First-principles data

GGA-PBEsol gives the H adatom on the (110) surface of NiAl (nickel monoaluminide) (Pm$\bar{3}$m) (unreconstructed, with the step along [1-11], on the vicinal (5 4 -1) surface with terraces 10.5 Å wide, one H per 9.9 Å of step, with H at the step, bonded to 1 Ni of the step's edge and 1 Al of the step's edge) (remark: not checked against measurements) an energy relative to the most stable terrace site of -0.03 eV. RPBE on rescaled PBEsol geometries predicts that the P adatom on the (100) surface of Cu (copper) (Fm$\bar{3}$m) (unreconstructed, with the step along [011], on the vicinal (9 -1 1) surface with terraces 11.4 Å wide, one P per 7.6 Å of step, with P at the step, bonded to 2 Cu of the step's edge and 2 Cu of the terrace) (remark: not checked against measurements) has an energy relative to the most stable terrace site of 0.01 eV. r²SCAN+rVV10 on rescaled PBEsol geometries predicts that the H adatom on the (111) surface of Al (aluminum) (Fm$\bar{3}$m) (unreconstructed, with the B step (close-packed, with a triangular microfacet), on the vicinal (332) surface with terraces 13.1 Å wide, one H per 8.5 Å of step, with H in the terrace's middle, in an hcp hollow, bonded to 3 Al of the terrace) (remark: not checked against measurements) has an energy relative to the most stable terrace site of 0.19 eV. RPBE on rescaled PBEsol geometries predicts that the S adatom on the (110) surface of Mo (molybdenum) (Im$\bar{3}$m) (unreconstructed, with the step along [1-11], on the vicinal (5 4 -1) surface with terraces 11.5 Å wide, one S per 8.1 Å of step, with S at the step, bonded to 2 Mo of the step's edge and 1 Mo of the terrace) (remark: not checked against measurements) has an energy relative to the most stable terrace site of 0.08 eV. r²SCAN+rVV10 on rescaled PBEsol geometries predicts that the C adatom on the (110) surface of W (tungsten) (Im$\bar{3}$m) (unreconstructed, with the step along [1-11], on the vicinal (5 4 -1) surface with terraces 11.6 Å wide, one C per 8.2 Å of step, with C at the step, bonded to 1 W of the step's edge and 2 W of the terrace) (remark: not checked against measurements) has an energy relative to the most stable terrace site of 0.30 eV.